Computed values

Calculations on a complex of a substitutional Ca impurity at the Ga site and a substitutional Zn impurity at the Ga site in β-Ga<sub>2</sub>O<sub>3</sub> (charge -1, spin 1/2, on the Ga site with 4 O at a mean 1.84 Å and the Ga site with 6 O at a mean 2.00 Å, about C1 symmetry, nucleus: O with 3 Ga at 1.87 to 2.00 Å, 2.5 Å from the atom with the most spin) with r2SCAN on HSE06 geometries yield a quadrupolar coupling constant χ of oxygen-17 of 2.90 MHz and a net unpaired spin inside the atomic Voronoi polyhedron of 0.155 electrons.
With r2SCAN on HSE06 geometries, we obtain for Li on Mg's site next to Li on Mg's site in MgO (Fm-3m) (charge 0, spin 1, about D2h symmetry, nucleus: O with 5 Mg at 2.07 to 2.10 Å and 1 Li at 2.12 Å, 3.04 Å from the atom with the most spin, mean of 4 alike) (remark: HSE06, which gave the structure, may spread the hole too far) a quadrupolar coupling constant χ of oxygen-17 of -0.95 MHz and a net unpaired spin inside the atomic Voronoi polyhedron of 0.081 electrons.